Calculations on B20 RuGe [No. 198] with HISS yield a lowest q = 0 optical phonon frequency ν_opt (minus sign if imaginary) of 139.3 cm^-1. With DFT (PBEsol), we obtain for BaSi2 [P4332] a lowest q = 0 optical phonon frequency ν_opt (minus sign if imaginary) of 54.84 cm^-1.